DFT results

Formula, Symmetry, Functional, Mean atomic volume [A^3/atom]
BeCdHgS₃, Cm, HSE06, 21
Ge₂SSeTe₂, P2, PBEsol, 29